Simulation summary

Task: estimate the PET-MAD-S 1.6 (machine-learned potential) result for wurtzite AlN (P63mc) (-0.5% biaxial strain in the (0001) plane).
Answer: energy relative to the unstrained cell 0.731 meV/atom and mean in-plane stress, positive in tension -2.275 GPa

Q: What does PET-OMAD-S (machine-learned potential) give for rock salt HfC (Fm-3m) (ε_[001] = -3%, uniaxial)?
A: The energy relative to the unstrained cell is 18.71 meV/atom and the uniaxial stress, positive in tension is -17.30 GPa.

Task: estimate the DFT-PBEsol result for rock-salt BaS (Fm-3m) (+0.8% biaxial strain in the (001) plane).
Answer: energy relative to the unstrained cell 1.178 meV/atom and mean in-plane stress, positive in tension 0.886 GPa

Task: estimate the PET-OMAD-S (machine-learned potential) result for ordered Sc0.5In0.5N (P4/mmm) (+3.6% [001]/[110] shear strain).
Answer: energy relative to the unstrained cell 5.866 meV/atom and shear stress 4.374 GPa

Q: What does PET-OMat-S (machine-learned potential) give for KO3Br (R3m) (+3.6% biaxial strain in the (0001) plane) (remark: doubtful: it relaxed to a cell whose proportions differ from the given one's by over 8%)?
A: The energy relative to the unstrained cell is 5.285 meV/atom and the mean in-plane stress, positive in tension is 1.166 GPa.

Task: estimate the DFT-PBE result for zinc blende GaSb (-2.4% isotropic strain within the (001) plane).
Answer: energy relative to the unstrained cell 8.729 meV/atom and mean in-plane stress, positive in tension -2.027 GPa

Task: estimate the PET-OMAD-S (machine-learned potential) result for the nickel boride NiB (Cmcm) (-2.4% isotropic strain within the (100) plane).
Answer: energy relative to the unstrained cell 10.86 meV/atom and mean in-plane stress, positive in tension -9.713 GPa

Task: estimate the PET-MAD-S 1.6+D3(BJ) (machine-learned potential) result for the cesium lead chloride Cs2PbCl6 (Fm-3m) (-2.4% isotropic strain within the (001) plane).
Answer: energy relative to the unstrained cell 2.953 meV/atom and mean in-plane stress, positive in tension -0.667 GPa

Q: What does Tersoff (force field) give for zinc blende GaAs (ε_[110] = +2.4%, uniaxial)?
A: The energy relative to the unstrained cell is 3.753 meV/atom and the uniaxial stress, positive in tension is 2.164 GPa.

Q: What does MEAM (force field) give for fcc Ir (ε_[001] = +2.4%, uniaxial)?
A: The energy relative to the unstrained cell is 11.18 meV/atom and the uniaxial stress, positive in tension is 10.60 GPa.

Task: estimate the PET-OMat-S (machine-learned potential) result for K2S (Fm-3m) (+1% uniaxial strain along [111]).
Answer: energy relative to the unstrained cell 0.230 meV/atom and uniaxial stress, positive in tension 0.206 GPa

Q: What does PET-OMat-S (machine-learned potential) give for LiBGeO4 (I-4) (+1.6% equibiaxial strain in (001), other strain components zero)?
A: The energy relative to the unstrained cell is 3.090 meV/atom and the mean in-plane stress, positive in tension is 2.905 GPa.

Task: estimate the SevenNet-l3i5 (machine-learned potential) result for body-centered cubic Mo (+2.25% [110]/[001] shear strain).
Answer: energy relative to the unstrained cell 0.413 meV/atom and shear stress 0.376 GPa

Q: What does DFT-PBEsol give for cubic BaF2 (Fm-3m) (+1.2% uniaxial strain along [001])?
A: The energy relative to the unstrained cell is 0.537 meV/atom and the uniaxial stress, positive in tension is 0.798 GPa.

Q: What does non-SCC DFTB (tight binding) give for low quartz (SiO2) (+1.2% isotropic strain within the (0001) plane)?
A: The energy relative to the unstrained cell is 0.801 meV/atom and the mean in-plane stress, positive in tension is 0.859 GPa.

Task: estimate the MACE-MPA-0 (machine-learned potential) result for osbornite (TiN) (ε = +3.6% along [001], all other strain components zero).
Answer: energy relative to the unstrained cell 18.05 meV/atom and uniaxial stress, positive in tension 15.65 GPa

Q: What does MACE-MPA-0 (machine-learned potential) give for Ag (Fm-3m) (+4.5% [001]/[110] shear strain)?
A: The energy relative to the unstrained cell is 4.668 meV/atom and the shear stress is 1.845 GPa.

Q: What does PET-OMAD-S (machine-learned potential) give for cubic ZrC (+2.25% [110]/[001] shear strain)?
A: The energy relative to the unstrained cell is 2.203 meV/atom and the shear stress is 2.602 GPa.

Task: estimate the DFT-r2SCAN result for hexagonal Na3P (-2% isotropic strain within the (0001) plane).
Answer: energy relative to the unstrained cell 4.706 meV/atom and mean in-plane stress, positive in tension -1.668 GPa

Task: estimate the CHGNet 0.3.0 (machine-learned potential) result for WC-type NbN (ε_[11-20] = +1%, uniaxial).
Answer: energy relative to the unstrained cell 0.556 meV/atom and uniaxial stress, positive in tension 1.589 GPa

Q: What does PW91 give for zincite (ZnO) (-1% isotropic strain within the (0001) plane)?
A: The energy relative to the unstrained cell is 1.882 meV/atom and the mean in-plane stress, positive in tension is -2.188 GPa.

Q: What does DFT (LDA) give for BN (Fmm2) (+3% biaxial strain in the (010) plane, other dimensions held)?
A: The energy relative to the unstrained cell is 50.72 meV/atom and the mean in-plane stress, positive in tension is 29.52 GPa.

Task: estimate the AM05 result for B3N2P (I-4m2) (+2% isotropic strain within the (100) plane).
Answer: energy relative to the unstrained cell 12.51 meV/atom and mean in-plane stress, positive in tension 13.08 GPa

Q: What does vdW-DF-C09 give for TiCd (P4/nmm) (+3% biaxial strain in the (001) plane, other dimensions held) (remark: doubtful)?
A: The energy relative to the unstrained cell is 22.50 meV/atom.

Q: What does MACE-MPA-0 (machine-learned potential) give for rock salt TiC (+2.25% [110]/[001] shear strain)?
A: The energy relative to the unstrained cell is 2.878 meV/atom and the shear stress is 4.029 GPa.

Task: estimate the PBE+rVV10L result for AlBNAs (R3m) (ε_[0001] = -1%, uniaxial).
Answer: energy relative to the unstrained cell 1.355 meV/atom and uniaxial stress, positive in tension -3.368 GPa

Q: What does PBEsol+D3 give for MgZnO2 (P3m1) (+4.5% uniaxial strain along [0001])?
A: The energy relative to the unstrained cell is 6.387 meV/atom and the uniaxial stress, positive in tension is 4.524 GPa.

Q: What does DFT-PBEsol give for InBPSb (R3m) (+3% equibiaxial strain in (0001), other strain components zero)?
A: The energy relative to the unstrained cell is 19.68 meV/atom and the mean in-plane stress, positive in tension is 4.745 GPa.

Q: What does DFT-PBEsol give for PtS (P42/mmc) (-4.5% biaxial strain in the (001) plane)?
A: The energy relative to the unstrained cell is 37.54 meV/atom and the mean in-plane stress, positive in tension is -7.345 GPa.

Q: What does revTPSS give for InAl2P2As (I-4m2) (-1.5% isotropic strain within the (001) plane)?
A: The energy relative to the unstrained cell is 3.680 meV/atom and the mean in-plane stress, positive in tension is -1.656 GPa.

Q: What does SevenNet-0 (machine-learned potential) give for B2 YZn (-1% isotropic strain within the (001) plane)?
A: The energy relative to the unstrained cell is 1.236 meV/atom and the mean in-plane stress, positive in tension is -0.867 GPa.

Q: What does DFT-r2SCAN give for Mg3Sb2 (P-3m1) (+1% uniaxial strain along [11-20])?
A: The energy relative to the unstrained cell is 0.403 meV/atom and the uniaxial stress, positive in tension is 0.499 GPa.